HSE06 on r2SCAN geometries gives an O atom (bonded to 3 In and 1 Zn; 2.59 Å from the defect) at an O vacancy holding two H (charge +2; as one H on metal and a hydroxyl; the missing O was bonded to 4 In; nearest metals In at 2.3 Å, In at 2.3 Å, In at 2.3 Å, In at 2.6 Å and Ga at 3.6 Å) in amorphous InGaZnO4 of low density (5.53 g/cm³) (remark: such values missed their lab check; a learned potential made the glass) an oxygen-17 quadrupolar coupling C_Q of -2.38 MHz.